First-principles data

At the PBE+U level, monoclinic Pb₇Bi₂VO₁₂ (space group No. 5) shows an atomic volume of 21.7 Å³/atom.
According to PBEsol, rhombohedral magnesium metastannate (space group No. 155) has a calculated density of 5.607 g cm⁻³, a mean distance to the closest neighbouring atom of 2.046 Å, a unit cell dimension a of 5.256 Å, a lattice constant c of 14.19 Å and an average Mg-site bond length (6 nearest neighbors) of 2.119 Å.
According to MACE-MPA-0 (machine-learned potential), K2TeBr6 (space group Fm-3m) (at 2 GPa) (remark: without LO-TO splitting) has a highest optical phonon frequency at Γ of 193 1/cm.
According to PW91, WTi3O8 (space group C222) (+3% biaxial strain in the (010) plane, other dimensions held) has a maximum local spin moment of 0.389 Bohr magnetons.